First-principles data

PBEsol+DMFT run on CoFePt₂ [I4/mmm], (1 0 0) slab, 5.7 Å film finished: largest lasting moment of a d shell in the paramagnet = 2.934 μB, largest instantaneous moment of a d shell = 3.057 μB
PBEsol+DMFT run on Co₄Ga₃Ta [I4/mmm], (1 0 0) slab, 4.1 Å film finished: largest lasting moment of a d shell in the paramagnet = 0.460 μB, largest instantaneous moment of a d shell = 1.500 μB, mass enhancement of the quasiparticles = 1.591
PBEsol+DMFT run on wolframite-type MoNiO₄ finished: largest lasting moment of a d shell in the paramagnet = 1.779 μB, largest instantaneous moment of a d shell = 1.849 μB
PBEsol+DMFT run on WMnRh6 [P4/mmm] finished: largest lasting moment of a d shell in the paramagnet = 3.753 μB, largest instantaneous moment of a d shell = 3.896 μB
PBEsol+DMFT run on ZrMnGa5 [P4/mmm] finished: largest lasting moment of a d shell in the paramagnet = 1.047 μB, largest instantaneous moment of a d shell = 2.155 μB
PBEsol+DMFT run on Hf2CoN2 [Fmmm] finished: largest lasting moment of a d shell in the paramagnet = 0.463 μB, largest instantaneous moment of a d shell = 1.433 μB, mass enhancement of the quasiparticles = 1.887
PBEsol+DMFT run on Sr2NbO4 [I4/mmm], (100) surface, 6.0 Å film finished: largest lasting moment of a d shell in the paramagnet = 0.516 μB, largest instantaneous moment of a d shell = 1.516 μB, mass enhancement of the quasiparticles = 1.459
PBEsol+DMFT run on Co₂Pt, (110) film, about 7 Å thick ({100} on the underlying cubic axes), with Ni for the outermost Co finished: largest lasting moment of a d shell in the paramagnet = 1.245 μB, largest instantaneous moment of a d shell = 1.761 μB, mass enhancement of the quasiparticles = 2.956